Simulation summary

At the HSE06 ΔSCF on r²SCAN+rVV10 geometries level, a surface Si atom (bonded to 3 Si, and to F of the adsorbate; 0.3 Å below the adsorbate-free surface's top heavy atom; one of 3 alike) beside reacted SF4 (split into FS (on Si) and 3 × F (on Si)) on bare Si(100) p(2×2) surface with tilted dimers (coverage = 0.85/nm2) (remark: its lab check passed, but had no case like this; other products may be lower) shows a Si 2p3/2 binding energy (referenced to the vacuum level of the adsorbate-free surface, calibrated to one measured line) of 105.32 eV and a Si 2p3/2 binding energy shift relative to the substrate peak of 1.03 eV.
At the PBEsol ΔSCF on r²SCAN+rVV10 geometries level, a surface Si atom (bonded to 3 O, and to C of the adsorbate; 1.4 Å below the adsorbate-free surface's top heavy atom) beside reacted HfCp2Me2 (split into C11H13Hf (on O) and CH3 (on Si)) on dried amorphous SiO2 surface with strained, exposed Si and a free OH density of 1.4 nm⁻² (coverage = 0.69/nm2) (remark: its lab check passed, but had no case like this; one small patch, and a learned potential made the glass; the surface is metastable, as it has a lower form; other products may be lower) shows a Si 2p3/2 binding energy (referenced to the vacuum level of the adsorbate-free surface, calibrated to one measured line) of 108.25 eV and a Si 2p3/2 binding energy shift relative to the substrate peak of -0.32 eV.